Formula & Symmetry & Method & Crystal density [g/cc] & Energy of cohesion [eV per atom] \\
\hline
Li2HgO2 & I4/mmm & PBE & 5.58 & 3.32 \\